{"compound": "fcc Pt (110) on tetragonal AgGaS2 (101)", "method": "r²SCAN+rVV10", "shortest interfacial contact distance [Å]": 2.24, "interfacial dipole shift [eV]": -0.203}